formula; symmetry; method; result
Ru4RhAl; P-6m2; PET-MAD-S 1.6 (machine-learned potential); mean atomic volume 13.6 Å^3/atom
Si2STe2Se; Cm, #8; LDA; "directional harmonic mean hole mass ⟨1/mh*⟩⁻¹ 1.091 m_e; highest Γ-point phonon frequency of the simulation cell 528.7 cm-1; mixing enthalpy with respect to Cm Si2SSe3 and Cm Si2STe3 7.970 meV per atom"